Simulation summary

## Zn4SSe3 (space group Amm2), -1.5% axial strain in the [010] direction
DFT (r2SCAN) results
longest S–neighbour distance in the first coordination sphere: 2.377 Å
average lateral strain: 0.423 %

## elemental sulfur (space group P21/c), at p = 1.5 GPa
HSE06+D3 results
longest S–neighbour distance in the first coordination sphere: 2.051 Å
ΔV/V: -14.52 %

## C4N5S3 (space group P-1)
r2SCAN+D3(BJ) results
longest S–neighbour distance in the first coordination sphere: 1.725 Å

## TaPt2S4Te2 (space group C2/m), +3% biaxial strain parallel to (001)
DFT (r2SCAN) results
longest S–neighbour distance in the first coordination sphere: 2.468 Å
ε⊥ (normal to the (001) plane): -2.893 %

## TiPt3S3Te4Se (space group Cm), +1.6% biaxial strain in the (100) plane
r2SCAN+D3(BJ) results
longest S–neighbour distance in the first coordination sphere: 2.456 Å
ε⊥ (normal to the (100) plane): -2.316 %

## C6H4S4 (space group P21/c), at p = 4.5 GPa
r2SCAN+D3(BJ) results
longest S–neighbour distance in the first coordination sphere: 1.741 Å
ΔV/V: -16.86 %

## C10H8N2S2 (space group P21/c), at p = 2 GPa
HSE06+D3 results
longest S–neighbour distance in the first coordination sphere: 1.734 Å
ΔV/V: -11.85 %

## AgHgSI (space group Pmma)
DFT (r2SCAN) results
longest S–neighbour distance in the first coordination sphere: 2.542 Å

## PbSnS2 (space group Amm2)
r2SCAN+rVV10 results
longest S–neighbour distance in the first coordination sphere: 2.921 Å

## wurtzite-stannite Cu2CdSiS4, +1.5% biaxial strain parallel to (010)
hybrid DFT (HSE06) results
longest S–neighbour distance in the first coordination sphere: 2.590 Å
ε⊥ (normal to the (010) plane): -1.333 %

## NbWS2Se2 (space group Pm), -0.8% biaxial strain in the (001) plane
r2SCAN+D3(BJ) results
longest S–neighbour distance in the first coordination sphere: 2.429 Å
ε⊥ (normal to the (001) plane): 0.231 %

## C5H4N2O3S2 (space group P-1), -2.4% biaxial strain parallel to (001)
r2SCAN+D3(BJ) results
longest S–neighbour distance in the first coordination sphere: 1.755 Å

## PbCdSn4S6 (space group P2/m), at p = 6 GPa
DFT (r2SCAN) results
longest S–neighbour distance in the first coordination sphere: 2.913 Å
ΔV/V: -8.251 %

## Ta5S8 (space group C2/m), at 3 GPa
r2SCAN+D3(BJ) results
longest S–neighbour distance in the first coordination sphere: 2.521 Å
ΔV/V: -3.440 %

## C3H3BrN2S3 (space group P21/m), -1.5% biaxial strain parallel to (001)
r2SCAN+D3(BJ) results
longest S–neighbour distance in the first coordination sphere: 1.801 Å